Calculated properties

Calculations on Ta₂HfMoP₄ (space group P3m1, no. 156) with PBEsol yield an average volume per atom of 15.6 Å³/atom.
Calculations on ordered Sr₀.₅Ca₁.₅AuSb (space group P4̄m2, no. 115) with PBEsol yield an average volume per atom of 26.3 Å³/atom.